Simulation summary

[DFT-PBEsol] YScInAl(110) in F-43m, 10.0 Å thin film: density of states within about 0.2 eV of the Fermi level = 0.682 states/eV per atom
[DFT-r2SCAN] YScPd4Sn2 in R-3m, (11-20) surface, 6.9 Å film: density of states within about 0.2 eV of the Fermi level = 0.436 states/eV per atom
[DFT-HSE06] SnHgS2 in P-1, (100) surface, 11.2 Å film: density of states within about 0.2 eV of the Fermi level = 0.244 states/eV per atom
[DFT-PBEsol] BaGa2Ge2 in P-3m1: density of states within about 0.2 eV of the Fermi level = 0.245 states/eV per atom
[v2-sregTM] ScPd5Ag2 in I4/mmm, (100) surface, 9.9 Å film: density of states within about 0.2 eV of the Fermi level = 0.504 states/eV per atom
[DFT (LDA)] BaCaZn(100) in I4mm, 13.5 Å thin film: density of states within about 0.2 eV of the Fermi level = 0.826 states/eV per atom
[DFT-r2SCAN] MgRhCuSn(110) in F-43m, 6.7 Å thin film (remark: doubtful): density of states within about 0.2 eV of the Fermi level = 0.478 states/eV per atom
[r²SCAN+SOC] CaAu2GaAl(100) in I-4m2, 6.2 Å thin film: density of states within about 0.2 eV of the Fermi level = 0.480 states/eV per atom
[PBEsol+SOC] BaWFeP2 in I-4m2, (100) surface, 3.8 Å film: density of states within about 0.2 eV of the Fermi level = 0.629 states/eV per atom, largest spin moment on one atom = 1.953 μB, largest orbital moment on one atom, in size = 0.091 μB
[MGGAC] HfTaGe(001) in P4/nmm, 7.4 Å thin film: density of states within about 0.2 eV of the Fermi level = 1.368 states/eV per atom
[r²SCAN-L] MgTaRh2 in P4/mmm: density of states within about 0.2 eV of the Fermi level = 0.791 states/eV per atom, mean Fermi velocity = 3.615 10⁵ m/s
[r²SCAN+SOC] YSc2Pd4Zn in R-3m, (11-20) surface, 11.4 Å film: density of states within about 0.2 eV of the Fermi level = 0.653 states/eV per atom
[DFT-r2SCAN] ordered Sr0.5Ca2.5Mg2(110) in P4/mmm, 11.1 Å thin film: density of states within about 0.2 eV of the Fermi level = 1.008 states/eV per atom
[r²SCAN+SOC] KRh2As2(101) in I4/mmm, 11.4 Å thin film: density of states within about 0.2 eV of the Fermi level = 0.438 states/eV per atom
[HISS] MgScZr2(110) in Pmm2, 5.1 Å thin film: density of states within about 0.2 eV of the Fermi level = 0.787 states/eV per atom
[DFT-PBEsol] rutile VO2 in P42/mnm, (101) surface, 9.5 Å film: density of states within about 0.2 eV of the Fermi level = 0.371 states/eV per atom, spin polarisation near the Fermi level = 88.41 %, largest spin moment on one atom = 1.124 μB